| formula | symmetry | system | method | remark | result |
|---|---|---|---|---|---|
| CdHgSnGeAs₄ | I4̄, #82 | - | HSEsol | - | N(E) within ~0.4 eV of E_F 0.058 states/eV per atom; formation energy referenced to the I4̄2m phases of Cd₂SnGeAs₄ and Hg₂SnGeAs₄ 0.444 meV/atom |
| TaNb₅S₆ | P3̄1m, #162 | - | LDA (VWN) | - | N(E) within ~0.4 eV of E_F 0.620 states/eV per atom |
| ordered InP₀.₅Sb₀.₅ | C2/m, #12 | - | GAM | - | N(E) within ~0.4 eV of E_F 0.460 states/eV per atom |
| As₃P | P3̄m1, #164 | - | rVV10 | - | N(E) within ~0.4 eV of E_F 0.160 states/eV per atom; maximum zone-centre phonon frequency ω_max of the modelled cell 349.0 cm-1; ΔH_mix from the P3̄m1 end members P and As 16.88 meV/atom |
| InBi | F4̄3m, #216 | - | DFT-HSE06 | - | N(E) within ~0.4 eV of E_F 0.063 states/eV per atom; maximum zone-centre phonon frequency ω_max of the modelled cell 147.1 cm-1 |
| HfZr₃V₄Sn₄ | Amm2, #38 | - | DFT-r2SCAN | - | N(E) within ~0.4 eV of E_F 0.650 states/eV per atom; maximum zone-centre phonon frequency ω_max of the modelled cell 277.2 cm-1 |
| Zr₃PtSe₈ | P3̄m1, #164 | P = 1.5 GPa | HSE06+D3(BJ) | - | N(E) within ~0.4 eV of E_F 0.106 states/eV per atom |
| TiCoS₂ | P3̄1m, #162 | - | DFT-PBEsol | doubtful | N(E) within ~0.4 eV of E_F 0.889 states/eV per atom; spin polarization P close to the Fermi level 10.54 %; Hill shear modulus 40.66 GPa; modulus of elasticity (Hill average) 108.2 GPa; maximum zone-centre phonon frequency ω_max of the modelled cell 400.3 cm-1; largest atomic spin magnetic moment 1.351 μB |
| Zr₄PtAg | P4/mmm, #123 | - | DFT-HSE06 | - | N(E) within ~0.4 eV of E_F 0.456 states/eV per atom |
| TaRh2Al | P4/mmm | - | DFT-PBEsol | - | N(E) within ~0.4 eV of E_F 0.507 states/eV per atom |
| ScIn2S4 | Imma | - | r2SCAN+SOC | - | N(E) within ~0.4 eV of E_F 0.404 states/eV per atom |
| Si₅C | P6̄m2, #187 | uniaxial strain ∥ [11̄00]: -2% | AM05 | - | N(E) within ~0.4 eV of E_F 0.142 states/eV per atom |